When Si₄TiZr (010) in #38 (5.4 Å slab) is calculated with PET-OMat-S (machine-learned potential), the γ_surf is 1.88 J/m². We ran DFT (PBEsol) on Ag₄Gd₃Li in #229 and found that its mean atomic volume is 22.3 Å³ per atom.